Simulation summary

- InZnPt₂Sr [I4̄m2], neutral vacancy on the Pt sublattice (V_Pt), supercell size: 25 atoms, reference: pure elements: r2SCAN+SOC (remark: doubtful: it includes the strain energy of another functional's geometry) formation energy 1.67 eV
- Ir₆HfSi₄ [P6̄m2], neutral Hf-on-Ir antisite defect (Hf_Ir) (12-fold site), supercell size: 33 atoms, reference: pure elements: PET-OMat-S (machine-learned potential) formation energy 1.62 eV
- Pb₆SSe₄Te [P1], neutral interstitial Pb (Pbᵢ), supercell size: 36 atoms, reference: pure elements: GGA-PBEsol (remark: doubtful: it relaxed to a cell whose proportions differ from the given one's by over 8%) formation energy 2.19 eV
- GeSiCSn [I2₁2₁2₁], neutral Ge-on-Sn antisite defect (Ge_Sn), supercell size: 32 atoms, reference: pure elements: r2SCAN+D3(BJ)-ATM formation energy -0.25 eV
- BiZn₂ScO₆ [R3], neutral vacancy on the Sc sublattice (V_Sc), supercell size: 40 atoms, reference: pure elements: r²SCAN formation energy 14.22 eV
- ZnSnO3 [Pnc2], neutral Sn-on-Zn antisite, 40-atom cell, from the pure elements: MACE-MPA-0+D3(BJ) (machine-learned potential) formation energy 0.52 eV
- r-BN, neutral interstitial B (Bᵢ), B-rich environment, 50 atoms per supercell: HSE06 (remark: doubtful: it includes the strain energy of another functional's geometry) formation energy 7.09 eV
- SrPdSb [P63/mmc], neutral B interstitial, 24-atom cell, from the pure elements: LAK (remark: doubtful: it includes the strain energy of another functional's geometry) formation energy 1.39 eV
- Ga₂InCa₅ [Fmmm], neutral vacancy on the Ca sublattice (V_Ca) (14-fold site), supercell size: 32 atoms, reference: pure elements: HSE06 (remark: doubtful: it includes the strain energy of another functional's geometry) formation energy 1.41 eV
- W₄TaN₅ [Cm], neutral Ta-on-W antisite defect (Ta_W) (site 1 of 2), supercell size: 30 atoms, reference: pure elements: GGA-PBEsol formation energy -2.15 eV
- FeMnTi₂ [Fm3̄m], neutral vacancy on the Ti sublattice (V_Ti), supercell size: 32 atoms, reference: pure elements: GGA-PBEsol formation energy 4.79 eV
- PtCoFe₂ [I4̄m2], neutral Co-on-Pt antisite defect (Co_Pt), supercell size: 36 atoms, reference: pure elements: r²SCAN formation energy 0.69 eV
- ZnPt₂Y [P4/mmm], neutral vacancy on the Zn sublattice (V_Zn), supercell size: 32 atoms, reference: pure elements: HSE06 (remark: doubtful: it includes the strain energy of another functional's geometry) formation energy 0.98 eV
- Au₂Mn [Pnma], neutral interstitial He (Heᵢ), Au-rich environment, 24 atoms per supercell: r2SCAN+rVV10 (remark: doubtful: it includes the strain energy of another functional's geometry) formation energy 2.89 eV
- TiCr₂NiO₆ [R3], neutral Ti-on-Cr antisite defect (Ti_Cr) (site 1 of 2), supercell size: 40 atoms, reference: pure elements: HSE06 (remark: doubtful: it includes the strain energy of another functional's geometry) formation energy -1.62 eV
- YSc3Al4N8 [Cm], neutral Al vacancy (site 4 of 4), 48-atom cell, from the pure elements: r²SCAN formation energy 7.71 eV
- Mg3La4Ag [P4/mmm], neutral La vacancy (14-fold site), 32-atom cell, from the pure elements: GGA-PBEsol formation energy 1.38 eV
- NbW2Mo3 [Cmmm], neutral Mo-on-W antisite, 36-atom cell, from the pure elements: HSE06 (remark: doubtful: it includes the strain energy of another functional's geometry) formation energy -0.01 eV
- AlNi₉Hf₂ [P4/mmm], neutral vacancy on the Ni sublattice (V_Ni) (site 4 of 4), supercell size: 48 atoms, reference: pure elements: r2SCAN+rVV10 formation energy 1.78 eV
- BaPd2Bi3 [R-3m], neutral Ba vacancy, 24-atom cell, from the pure elements: HSE06 (remark: doubtful: it includes the strain energy of another functional's geometry) formation energy 3.62 eV
- ordered Hg₀.₃₇₅Zn₀.₆₂₅S₀.₅Se₀.₅ [Pm], neutral Hg-on-Zn antisite defect (Hg_Zn) (site 2 of 5), supercell size: 32 atoms, reference: pure elements: r²SCAN formation energy 1.47 eV
- CuPt₂ [P1̄], neutral vacancy on the Cu sublattice (V_Cu) (next to 2 Cu and 10 Pt), Pt-rich environment, 36 atoms per supercell: r²SCAN formation energy 0.85 eV
- CuNiCoSi [F4̄3m], neutral Ni-on-Co antisite defect (Ni_Co), supercell size: 32 atoms, reference: pure elements: r2SCAN+rVV10 formation energy -0.40 eV
- ordered Sn₀.₆Ge₀.₄ [I4̄m2], neutral vacancy on the Sn sublattice (V_Sn) (site 1 of 3), Sn-rich environment, 30 atoms per supercell: r2SCAN+D3(BJ) (remark: doubtful: it includes the strain energy of another functional's geometry) formation energy 2.23 eV